First-principles data

tetragonal CaGd2TlN (P4/mmm)
functional: r2SCAN
volume per atom: 23.2 A^3/atom